DFT-HSE06 run on tetragonal Ba3LaO4 (barium lanthanum oxide) (I4/mmm), (100) face, 13.4-Å-thick slab (remark: doubtful: it includes the strain energy of another functional's geometry) finished: surface energy = 0.3 J/m²